First-principles data

formula & symmetry & method & computed widest gap near the Fermi level [eV] & computed gap between filled and empty levels [eV] \\
\hline
tetragonal Cd2 S1 Se1 & P-4m2 & PBE0@PBE & 2.280 & 2.280 \\